Calculated properties

With DD-PBE0 on HSE06 geometries, we obtain for Pd on Al's site in wurtzite AlN in P63mc (charge 0, spin 3/2, about C3v symmetry, nucleus: Al with 4 N at 1.87 to 1.90 Å, 3.11 Å from the atom with the most spin, mean of 3 alike) an e²qQ/h of ²⁷Al of 2.47 MHz and an atomic spin population (Voronoi partitioning) of 0.006 electrons.
Calculations on the Zr-La pair (Zr_Al–La_Al) in corundum (Al2O3) (charge -1, spin 1, about C1 symmetry, nucleus: Al with 6 O at 1.85 to 2.01 Å, 3.47 Å from the atom with the most spin) with DD-PBE0 on HSE06 geometries yield an e²qQ/h of ²⁷Al of -6.02 MHz and an atomic spin population (Voronoi partitioning) of 0.003 electrons.
With DD-PBE0 on HSE06 geometries, we obtain for the Y-Al pair (Y_Hf–Al_Hf) in HfO2 in Pca21, orthorhombic (charge -1, spin 1/2, about C1 symmetry, nucleus: Al with 6 O at 1.90 to 2.04 Å, part of the defect, 1.9 Å from the atom with the most spin) (remark: this charge is never the stable one; the electron may be partly the host's own) an e²qQ/h of ²⁷Al of -4.66 MHz and an atomic spin population (Voronoi partitioning) of -0.010 electrons.
With r2SCAN on HSE06 geometries, we obtain for Al on Si's site next to Ti on Si's site in beta-Si3N4 in P63/m (charge 0, spin 1/2, about C1 symmetry, nucleus: Al with 4 N at 1.81 to 1.90 Å, part of the defect, 1.9 Å from the atom with the most spin) an e²qQ/h of ²⁷Al of 6.92 MHz and an atomic spin population (Voronoi partitioning) of -0.003 electrons.
Calculations on the B-Al pair (B_C–Al_Si) in 4H-SiC in P63mc, hexagonal (4H polytype, charge +1, spin 1/2, on the hexagonal site of Si and the quasi-cubic site of C, about Cs symmetry, nucleus: Al with 3 C at 1.93 Å and 1 B at 2.38 Å, part of the defect, 2.38 Å from the atom with the most spin) with DD-PBE0 on HSE06 geometries (remark: this charge is never the stable one; probably depends on the cell's size) yield an e²qQ/h of ²⁷Al of 26.9 MHz and an atomic spin population (Voronoi partitioning) of 0.002 electrons.
Calculations on the Sc-Al pair (Sc_Zr–Al_Zr) in m-ZrO2 (charge -1, spin 1/2, about C1 symmetry, nucleus: Al with 6 O at 1.86 to 2.05 Å, part of the defect, 2.05 Å from the atom with the most spin) with HSE06 hybrid DFT (remark: this charge is never the stable one) yield an e²qQ/h of ²⁷Al of 5.04 MHz, an EFG asymmetry (V_xx − V_yy)/V_zz of 0.70, an atomic spin population (Voronoi partitioning) of -0.007 electrons, a s-projected spin magnetization within the atom's PAW sphere of -0.002 electrons, a spin-up minus spin-down p occupation in the atom's PAW sphere of -0.004 electrons and a d-projected spin magnetization within the atom's PAW sphere of -0.001 electrons.